formula & space group & system & functional & remark & substitutional energy [eV] \\
\hline
Nb$_{5}$S$_{4}$ & I4/m, no. 87 & Te atom occupying a S lattice site (Te$_{\mathrm{S}}$), 1 of 12 replaced & rMS-RPBEl & doubtful: it includes the strain energy of another functional's geometry & 1.24 \\
Cu2SnTe3 & Cm & Mg substituting for Sn, 1 in 5 & DFT-r2SCAN & - & -1.37 \\
MnIr$_{3}$ & P$\bar{6}$m2, no. 187 & Cu atom occupying a Mn lattice site (Cu$_{\mathrm{Mn}}$), 1 of 9 replaced & DFT-PBEsol & - & 1.56 \\
chalcopyrite ZnGeP2 & I-42d & B substituting for Ge, 1 in 8 & r2SCAN+rVV10 & - & 0.89 \\
V$_{3}$Ga$_{2}$C & P4$_{1}$32, no. 213 & In atom occupying a Ga lattice site (In$_{\mathrm{Ga}}$), 1 of 8 replaced & DFT-PBEsol & - & 1.40 \\
niobium monosulfide & P3m1, no. 156 & Sc atom occupying a Nb lattice site (Sc$_{\mathrm{Nb}}$), 1 of 18 replaced & DFT-HSE06 & doubtful: the cell isn't fully relaxed & -2.05 \\
Zr$_{3}$Fe & P4/mmm, no. 123 & Co atom occupying a Fe lattice site (Co$_{\mathrm{Fe}}$), 1 of 8 replaced & DFT-HSE06 & doubtful: it includes the strain energy of another functional's geometry & -1.26 \\
Rb$_{2}$Ag$_{4}$S$_{3}$ & C2/m, no. 12 & Se atom occupying a S lattice site (Se$_{\mathrm{S}}$) (site 2 of 3), 1 of 12 replaced & DFT (LDA) & doubtful: it includes the strain energy of another functional's geometry & 0.29 \\
Sc$_{2}$Ga$_{2}$AlN$_{5}$ & R3m, no. 160 & Ti atom occupying a Sc lattice site (Ti$_{\mathrm{Sc}}$) (site 2 of 2), 1 of 8 replaced & DFT-r2SCAN & - & 1.19 \\
SrMg6Ge2 & P4/mmm & As substituting for Ge, 1 in 8 & r2SCAN+SOC & doubtful: it includes the strain energy of another functional's geometry & -0.77 \\
Y$_{2}$GaSnGe & P2$_{1}$/m, no. 11 & Li atom occupying a Ga lattice site (Li$_{\mathrm{Ga}}$), 1 of 6 replaced & r2SCAN+SOC & doubtful: it includes the strain energy of another functional's geometry & 0.84 \\
Bi$_{5}$SbS$_{3}$Te$_{6}$ & - & As atom occupying a Te lattice site (As$_{\mathrm{Te}}$) (site 2 of 6) in a sheet, 1 of 12 replaced & DFT-PBEsol & - & 1.11 \\
InGa$_{3}$PAs$_{3}$ & Pmm2, no. 25 & Be atom occupying a Ga lattice site (Be$_{\mathrm{Ga}}$) (next to 3 As and 1 P), 1 of 12 replaced & SevenNet-0 (machine-learned potential) & - & 0.23 \\
Heusler TiCo$_{2}$Al & - & Zr atom occupying a Ti lattice site (Zr$_{\mathrm{Ti}}$), 1 of 8 replaced & DFT-PBEsol & - & 0.59 \\
Sn$_{8}$Ge$_{3}$Si$_{5}$ & Pm, no. 6 & As atom occupying a Sn lattice site (As$_{\mathrm{Sn}}$) (site 2 of 8), 1 of 16 replaced & DFT-PBEsol & - & 0.11 \\
1T-vanadium diselenide & - & Te atom occupying a Se lattice site (Te$_{\mathrm{Se}}$), 1 of 18 replaced & TM & doubtful: it includes the strain energy of another functional's geometry & 0.61 \\
Rb$_{2}$NbCl$_{6}$ & Fm$\bar{3}$m, no. 225 & O atom occupying a Cl lattice site (O$_{\mathrm{Cl}}$), 1 of 24 replaced & SevenNet-l3i5 (machine-learned potential) & - & -1.40 \\
CsLi$_{2}$BaBr$_{5}$ & P4/mmm, no. 123 & S atom occupying a Br lattice site (S$_{\mathrm{Br}}$) (6-fold site), 1 of 20 replaced & DFT-PBEsol & - & 3.01 \\
La$_{2}$Pt$_{4}$AlSi$_{3}$ & C222, no. 21 & Pb atom occupying a Si lattice site (Pb$_{\mathrm{Si}}$) (4-fold site), 1 of 9 replaced & BEEF-vdW & doubtful: it includes the strain energy of another functional's geometry & 1.55 \\
In$_{2}$Ga$_{6}$P$_{7}$As & R3m, no. 160 & B atom occupying a Ga lattice site (B$_{\mathrm{Ga}}$) (site 6 of 6), 1 of 18 replaced & DFT-PBEsol & - & 1.41 \\
Sc$_{6}$TeO$_{12}$ & R$\bar{3}$, no. 148 & Ga atom occupying a Sc lattice site (Ga$_{\mathrm{Sc}}$), 1 of 12 replaced & MACE-MPA-0 (machine-learned potential) & - & 4.71 \\
InAl$_{5}$N$_{3}$P$_{3}$ & P3m1, no. 156 & Ge atom occupying a P lattice site (Ge$_{\mathrm{P}}$) (next to 3 Al and 1 In), 1 of 12 replaced & r2SCAN+SOC & doubtful & 1.93 \\
SnGeO$_{4}$ & Pmmm, no. 47 & Sb atom occupying a Sn lattice site (Sb$_{\mathrm{Sn}}$) (site 2 of 2), 1 of 6 replaced & PBEsol+D3(BJ) & doubtful: it includes the strain energy of another functional's geometry & 1.42 \\
MgAgCl$_{3}$ & P$\bar{3}$1m, no. 162 & Cu atom occupying a Mg lattice site (Cu$_{\mathrm{Mg}}$), 1 of 6 replaced & DFT-r2SCAN & - & 4.51 \\
Co2TiO4 & Imma & Zr substituting for Ti, 1 in 4 & DFT-HSE06 & not the ground state; doubtful: it includes the strain energy of another functional's geometry & -0.52 \\
AgBiSnS$_{4}$ & Imma, no. 74 & Sb atom occupying a Sn lattice site (Sb$_{\mathrm{Sn}}$), 1 of 4 replaced & DFT-HSE06 & doubtful: it includes the strain energy of another functional's geometry & 1.15 \\
CdI2-type hafnium ditelluride & - & Y atom occupying a Hf lattice site (Y$_{\mathrm{Hf}}$), 1 of 9 replaced & r2SCAN+rVV10 & doubtful & -1.01 \\
chalcopyrite CuBSe$_{2}$ & I$\bar{4}$2d, no. 122 & Ge atom occupying a B lattice site (Ge$_{\mathrm{B}}$), 1 of 8 replaced & DFT-HSE06 & doubtful: it includes the strain energy of another functional's geometry & 1.24 \\
pilsenite (Bi$_{4}$Te$_{3}$) & R$\bar{3}$m, no. 166 & Pb atom occupying a Bi lattice site (Pb$_{\mathrm{Bi}}$) (6-fold site), 1 of 16 replaced & PET-OMat-S (machine-learned potential) & - & -0.49 \\
Hf3ZrN2 & P-3m1 & Mo substituting for Zr, 1 in 6 & DFT-HSE06 & - & 1.56 \\
Hf5Si3 & P63/mcm & Ga substituting for Si, 1 in 12 & DFT-HSE06 & - & 0.68 \\
ScTiPd$_{6}$ & P4/mmm, no. 123 & Au atom occupying a Pd lattice site (Au$_{\mathrm{Pd}}$) (next to 8 Pd and 4 Ti), 1 of 24 replaced & rev-vdW-DF2 & doubtful: it includes the strain energy of another functional's geometry & -0.07 \\